Computed values

## bare Ru(0001), C atom (bonded to H, 2 C and Ru; one of 5 alike) of intact adsorbed RuCp2, coverage 0.99 per nm²
r2SCAN ΔSCF on r2SCAN+rVV10 geometries results
remark: not checked against measurements; partly dissociated, with a bond stretched by over 18%
initial-state part of the C 1s shift (relative to C bonded to H, 2 C and Ru in gaseous RuCp2, after adding the adsorbate-free surface's work function): 2.11 eV

## Co on Si sites at the (211) twin boundary in C11b WSi2, areal solute density 1/0.85 nm⁻²
r²SCAN results
remark: not checked against measurements; may not be fully relaxed
effect of solute on work of separation, per solute atom, Rice-Wang (positive = cohesion-enhancing, negative = embrittling), ground-state solute site on either fracture surface: 1.38 eV
change in work of separation per unit area (solute at its most stable site on either fracture surface): 0.26 J/m2
energy to transfer the solute from a substitutional site in bulk WSi2 to its most stable site on either fracture surface: -0.69 eV

## aminated m-HfO2(001) with 3.8 bridging NH2/nm² and 3.8 bridging OH/nm², C atom (in C6O6W; bonded to O and W; C-O 1.15 Å, C-W 2.02 Å) of reacted W(CO)6 (turned into C6H2NO6W (with NH2 from the slab, on Hf)), surface concentration Γ = 0.95 nm⁻²
PBEsol ΔSCF on r2SCAN+rVV10 geometries results
remark: its lab check passed, but had no case like this; the surface is metastable, as it has a lower form; other products may be lower
EB(C 1s) (adsorbate-free surface E_vac = 0, calibrated to one experimental line): 290.86 eV

## combined attack of HF and H3O⁺ on a Ga(NH2)2(NH3)-NHGa(NH2)2(NH3) cluster representing GaN with Ga–N bond rupture in aqueous medium, route starting with metal binding of the new group, in 1 M pre-associated etchant with 3 extra explicit solvent waters
ωB97M-V/SMD//B3LYP-D4 results
remark: this method missed its lab check; the metal has fewer neighbors than in many solids, so may react far more easily than its film; the metal may hold too few waters; ωB97M-V's barriers on metals are below measured ones; forms with a further bridge, which can be much lower, were left out
Gibbs energy of activation at 25 °C taken as the largest increase from the reactants or any preceding minimum: 67.0 kJ mol⁻¹
per-bond log10 TST rate (rate in s⁻¹) for 1 M preassociated etchant at T = 25 °C: 1.0